Task: estimate the DFT (r2SCAN) result for Ba2SeH2 [#139] (+0.5% (100) biaxial strain).
Answer: calculated minimum vertical band gap 2.470 eV

Q: What does hybrid DFT (HSE06) give for ZrTi2O6 [#8]?
A: The calculated minimum vertical band gap is 4.677 eV.